HgZn2S2Se (P3m1), Hg-site Mg (MgHg), 1 in 4 by r2SCAN0 => computed largest energy gap near the Fermi level 2.916 eV, computed ε(lowest unoccupied) − ε(highest occupied) 2.916 eV
Pb3CdS2Te2 (Pm) by HSE => E_form -0.48 eV per atom